Calculated properties

According to DFT-PBEsol, MgSnO2 (010) (space group P2_1/m, no. 11) (7.0 Å film) has a surface formation energy of 0.79 J/m2.
According to DFT-HSE06, boron nitride (110) (space group F-43m, no. 216) (5.1 Å film) has a VBM depth below vacuum of 7.41 eV.
At the DFT-PBE level, Ti4InC2Sb (11-20) (space group P-6m2, no. 187) (6.4 Å film) shows a calculated band gap of 0.00 eV.
According to PBE+D3(BJ), AsPTe3 (space group C2/m, no. 12) has a calculated direct gap Eg,dir of 0.263 eV.
According to PET-OMAD-S (machine-learned potential), the (110) surface of half-Heusler MgPtSb (space group F-43m) (11.2 Å film) has a surface formation energy of 0.96 J/m2.
At the PBE+D3(BJ) level, a neutral W-site vacancy (V_W) (site 3 of 3) in ordered W0.75Mo0.25S1.75Se0.25 (space group P3m1, no. 156) (48-atom cell) (remark: doubtful) shows a net spin magnetization integrated over the cell of 0.131 μB and a maximum local spin moment of 0.021 μB.
At the DFT (LDA) level, CrMo5Si2 (space group P-4m2, no. 115) (remark: doubtful: it includes the strain energy of another functional's geometry) shows an enthalpy of mixing ΔH_mix from the Pm-3n end members Cr3Si and Mo3Si of 37.40 meV/atom.
According to MACE-MPA-0 (machine-learned potential), a neutral Sc-site vacancy (V_Sc) in ordered Sc0.5Ga0.5N (space group P3m1, no. 156) (36-atom cell, from the pure elements) has a defect formation enthalpy ΔHf of 6.47 eV.